- HfN (space group #225), interstitial ruthenium (Ru_{i}) diffusion: RPBE on r²SCAN geometries (remark: not checked against measurements) energy of the true interstitial relative to the lowest-energy configuration, in which it occupies a host site 0.17 eV
- Mo2N (space group #141), interstitial tungsten (W_{i}) diffusion: r2SCAN (remark: not checked against measurements; the host's order may not be its lowest; the perfect host can distort, which makes this less sure; a lower, rearranged form of the interstitial may be missing) energy of the true interstitial relative to the lowest-energy configuration, in which it occupies a host site 0.30 eV